| Compound | Method | Remark | Ni-Cl distance in the transition state (breaking bond) [Å] | Al-Cl distance in the transition state (forming bond) [Å] | Magnitude of the transition state's imaginary frequency (rigid slab) [cm-1] | Net Bader charge on the adsorbate in the transition state [e] | Zero-point correction to the forward barrier [eV] |
|---|---|---|---|---|---|---|---|
| AlCl2 + NiCl2 → AlCl3 + NiCl reaction with all species adsorbed on Al/Ni-terminated NiAl(110) | rev-vdW-DF2 | the saddle is only one stage's, and another may be higher; DFT didn't follow the whole path | 4.17 | 2.17 | 24 | -1.40 | 0.00 |